{"compound": "lanthanum diantimonide (100)", "space_group": "No. 129", "system": "13.6 Å film", "method": "DFT-LDA", "density of states within about 0.2 eV of the Fermi level [states/eV per atom]": 0.479}
{"compound": "copper germanium telluride", "space_group": "No. 8", "method": "DFT (PBEsol)", "density of states within about 0.4 eV of the Fermi level [states/eV per atom]": 0.236}